Simulation summary

Crystal & Space group & Case & Theory & Remark & CBM effective mass [mₑ] & observed \\
\hline
Cd2GeO4 & I4/mmm & - & BEEF-vdW & - & 0.13 & Cd2GeO4 (amorphous): electron mass = 0.33 m_e \\
SbNO & Cc, #9 & - & AM05 & doubtful: it relaxed to a cell whose proportions differ from the given one's by over 8% & 0.56 & - \\
KTlCdHfS4 & I222, #23 & - & GGA-PBEsol & - & 0.69 & - \\
Gd2CN2O2 & P-3m1 & -0.75% biaxial strain in the (0001) plane & GGA-PBEsol & doubtful & 7.84 & - \\